DFT results

Crystal; Space group; Case; Theory; Remark; Result
ZrVSnSe6; Cm; sheet, 2 layers; HSE06+D3(BJ); doubtful: the cells may be in different spin or electronic states, so their differences needn't come from the stated change; work function φ 6.02 eV
Ca2Zn2AsPH2; Cm; -; PET-OMat-S (machine-learned potential); -; volume per atom 17.6 A^3/atom
BaAg2SnS2Se2; C2; Se-site Te, substitution level 1/8; PET-OMAD-S (machine-learned potential); -; substitution energy E_sub 0.55 eV
ordered Ga0.875Al0.125P0.5As0.5; R3m; -; r2SCANh; -; "theoretical largest energy gap near the Fermi level 2.080 eV; theoretical HOMO-LUMO energy gap ΔE_HL 2.080 eV"
CsCl-type VRu; -; vanadium-site Ir, substitution level 1/16; SCAN+rVV10; doubtful: it includes the strain energy of another functional's geometry; substitution energy E_sub -0.17 eV
Sr3Mg4Au4; Immm; -; DFT-r2SCAN; -; "lattice parameter a 4.348 Å; b-axis length 8.261 Å; c 15.33 Å"
Mg3LaY2Ir3; Amm2; -; DFT-HSE06; doubtful: it includes the strain energy of another functional's geometry; formation energy per atom -0.70 eV atom⁻¹
MgHfO3; R-3; -; DFT-PBEsol; -; "elastic stiffness c33 230.4 GPa; elastic stiffness c44 71.15 GPa; ν_H 0.286; longitudinal wave velocity of the polycrystalline aggregate 5.952 km/s; transverse elastic wave velocity in the polycrystal 3.258 km/s; Debye temperature Θ_D from the average sound velocity 480.1 K"
Mn3Ge; Pm-3n; -; DFT-PBEsol; -; "D(E) averaged from about 0.4 eV below to about 0.4 eV above E_F 1.446 states/eV per atom; spin polarization ratio near the Fermi energy 33.26 %; shear modulus (VRH average) 84.31 GPa; Hill-averaged Young's modulus 226.7 GPa; elastic stiffness c11 376.1 GPa; elastic stiffness c12 175.5 GPa"
InGaWO6; P-421m; -; HISS+SOC; -; theoretical band gap E_g 3.81 eV
LaYTl2S4; P2/m; neutral Tl-on-La antisite, 32-atom cell; DFT-HSE06; -; "theoretical largest energy gap near the Fermi level 1.062 eV; theoretical HOMO-LUMO energy gap ΔE_HL 0.758 eV"
ordered Zn0.5Hg1.5V2O7; C2; -; WC; doubtful: it includes the strain energy of another functional's geometry; formation energy per atom -1.70 eV atom⁻¹